Calculated properties

Crystal & Space group & Method & Remark & Total magnetic moment per atom [μ_B/atom] \\
\hline
SrGe2O5 & P212121 & r²SCAN+U & - & 0.00 \\
cubic Na$_7$VO$_6$ & P2$_1$3, cubic & DFT-r2SCAN & - & 0.00 \\
rhombohedral Rb$_7$Si$_2$O$_7$(NO$_3$) & R3, rhombohedral & DFT-r2SCAN & - & 0.00 \\
Sc4ZrN2 & Immm & DFT-r2SCAN & - & 0.00 \\
monoclinic CuBeGaSe$_3$ & Cm, monoclinic & DFT-r2SCAN & - & 0.00 \\
orthorhombic Cr$_2$Mo$_4$O$_9$ & Pbcn, orthorhombic & r²SCAN+U & - & 0.00 \\
tetragonal Mg$_4$CoFe$_{10}$O$_{20}$ & I4$_1$/a, tetragonal & r²SCAN+U & - & 1.34 \\
monoclinic Ag$_4$CoS$_3$ & Pc, monoclinic & r²SCAN+rVV10 & - & 0.00 \\
Sr2PtGe & Amm2 & r²SCAN+rVV10 & - & 0.00 \\
tetragonal CaCoBH & P4/nmm, tetragonal & DFT-r2SCAN & - & 0.00 \\
trigonal AlZr$_2$Se$_6$ & P3m1, trigonal & r²SCAN+rVV10 & - & 0.00 \\
GeIrO3 & R-3 & DFT-r2SCAN & the magnetic order is undecided & 0.20 \\
cubic AcCoO$_3$ & Pm$\bar{3}$m, cubic & r²SCAN+U & - & 0.40 \\
Ag3ScO3 & P63/mmc & DFT-r2SCAN & - & 0.00 \\
ZrSi6 & C2/m & DFT-r2SCAN & - & 0.00 \\
La5Mn3N8 & P4/mmm & DFT-r2SCAN & - & 0.00 \\
tetragonal silicon monoselenide & P$\bar{4}$m2, tetragonal & r²SCAN+rVV10 & - & 0.00 \\
orthorhombic Co$_4$Si$_3$ & Pnma, orthorhombic & DFT-r2SCAN & - & 0.42 \\
cubic iron ditelluride & Pa$\bar{3}$, cubic & r²SCAN+rVV10 & - & 0.00 \\
rhombohedral Nb$_3$VSe$_8$ & R3m, rhombohedral & r²SCAN+rVV10 & the magnetic order is undecided & 0.32 \\
monoclinic Cs$_2$Fe$_2$VO$_5$(PO$_4$) & C2/m, monoclinic & r²SCAN+U & - & 0.00 \\
monoclinic Ir$_2$SiO$_7$ & P2, monoclinic & r²SCAN+rVV10 & - & 0.00 \\
tetragonal magnesium aluminium oxide & I$\bar{4}$2d, tetragonal & DFT-r2SCAN & - & 0.00 \\
trigonal indium monoantimonide & P$\bar{3}$m1, trigonal & r²SCAN+rVV10 & - & 0.00 \\